## ordered MoSe0.5Te1.5 [P-6m2], P3m1 order with 15% unlike pairs
rev-vdW-DF2 results
density: 7.455 g/cm³
mean distance to the nearest neighbour: 2.691 Å
lattice constant a: 3.484 Å
lattice constant c: 27.70 Å

## Y2PdInSn4 [P4/mmm]
PBE results
density of states within about 0.2 eV of the Fermi level: 0.500 states/eV per atom

## CuAu-type In0.5Ga0.5P
GFN1-xTB (tight binding) results
shear modulus (Hill average): 32.94 GPa
Young's modulus (Hill average): 85.77 GPa
elastic constant C11: 122.8 GPa
elastic constant C12: 36.37 GPa
elastic constant C13: 57.21 GPa
elastic constant C33: 102.8 GPa

## Sr2TiSnO6 [Fm-3m], +1% biaxial strain in the (001) plane
PBEsol results
energy relative to the unstrained cell: 2.499 meV/atom
mean in-plane stress, positive in tension: 3.388 GPa